Computed values

Formula; Space group; System; Theory; Result
CO2Zr6; P-31m; (10-10) surface plane, 14.6 Å film; GGA-PBEsol; density of states within about 0.2 eV of the Fermi level 0.843 states/eV per atom
strontium hydride fluoride; P4/nmm; -; r²SCAN; "lattice constant a 4.120 Å; lattice constant c 5.823 Å"